Simulation summary

1. MgCd2HgSTe3 (Pm): MVS hole eff. mass (directional harmonic avg.) 0.368 m0
2. HfW₂S₈ (P-3m1): DFT-LDA hole eff. mass (directional harmonic avg.) 0.594 m0
3. CsCuBr₂I (I4/mmm): DFT (r2SCAN) (remark: doubtful: the gap is so narrow that the bands may be inverted) hole eff. mass (directional harmonic avg.) 0.359 m0
4. Sn2Pb3Se2Te3 (R-3m): DFT (r2SCAN) hole eff. mass (directional harmonic avg.) 0.116 m0
5. pyrite-type PtN₂, +0.5% uniaxial strain along [001]: hybrid DFT (HSE06) (remark: doubtful) hole eff. mass (directional harmonic avg.) 0.283 m0
6. C₃H₂₀N₄O₁₀ (Fmm2), at 4 GPa: rVV10 (remark: doubtful) hole eff. mass (directional harmonic avg.) 5.097 m0
7. ScMnBr5 (C2/c): hybrid DFT (HSE06) hole eff. mass (directional harmonic avg.) 1.283 m0, largest atomic spin magnetic moment 4.575 Bohr magnetons
8. PtO₂, 2D sheet: optB88-vdW hole eff. mass (directional harmonic avg.) 2.694 m0, average two-dimensional elastic modulus E2D 131.2 N/m
9. Cu₃TaS₃Te (R3m), -1% uniaxial strain along [1-100]: DFT (r2SCAN) hole eff. mass (directional harmonic avg.) 0.622 m0, strain energy 0.467 meV per atom, stress along the uniaxial loading direction (positive for tension) -0.576 GPa
10. BaPO₃ (Fm-3m): AM05 hole eff. mass (directional harmonic avg.) 0.817 m0
11. C16H4Cl4N4 (P-1): r2SCAN+D3(BJ) (remark: doubtful) hole eff. mass (directional harmonic avg.) 1.414 m0
12. SiC (P3m1), +1% uniaxial strain along [1-100]: GFN1-xTB (tight binding) hole eff. mass (directional harmonic avg.) 0.990 m0, strain energy 1.230 meV per atom, stress along the uniaxial loading direction (positive for tension) 3.489 GPa; vs experimental value: SiC (6H, P63mc): hole mass = 1 m_e (p-type, Hall measurements)
13. MgCd₃Zn₆S₁₀ (Pm): DFT (r2SCAN) hole eff. mass (directional harmonic avg.) 0.575 m0
14. Rb2KCu3As2 (R-3m): DFT (PBEsol) hole eff. mass (directional harmonic avg.) 1.010 m0, isotropic shear modulus μ (Hill approximation) 8.88 GPa, aggregate Young's modulus Y (VRH) 23.86 GPa, C11 40.96 GPa, C12 13.07 GPa
15. AgRhGeS₄ (Imma): DFT (PBEsol) hole eff. mass (directional harmonic avg.) 0.601 m0, median photon energy hν for optical transitions 3.338 eV
16. Na₃SbO₄ (I-43m): DFT (r2SCAN) hole eff. mass (directional harmonic avg.) 2.232 m0